Calculated properties

- Al1 F7 Sn1 in P3_121, #152: r²SCAN V/N 13.7 Å3/atom
- As4 Hf3 La1 in Pmmn, #59: r2SCAN+rVV10 V/N 21.7 Å3/atom
- Ag1 S6 Sb2 Ta1 in P2_1, #4: r2SCAN+rVV10 V/N 23.3 Å3/atom
- Hf2ON2 in Immm: HSE V/N 13.6 Å3/atom
- Ag4ZnS3 in P1: r2SCAN+rVV10 V/N 19.6 Å3/atom
- In2 Se4 Te1 in C2, #5: r2SCAN+rVV10 V/N 28.9 Å3/atom
- Fe5 Pd1 in P4/mmm, #123: r²SCAN V/N 12.4 Å3/atom
- Ba1 Cu2 S3 Sr1 in P2_1/m, #11: r²SCAN V/N 22.2 Å3/atom
- ZrSiSe4 in C2/m: r2SCAN+rVV10 V/N 26.3 Å3/atom
- Au1 Mg2 Zr1 in P3, #143: r²SCAN V/N 20.2 Å3/atom
- Al1 Fe1 Ru2 in Fm-3m, #225: r²SCAN V/N 13.1 Å3/atom
- Hg2OS in P1: r2SCAN+rVV10 V/N 20.8 Å3/atom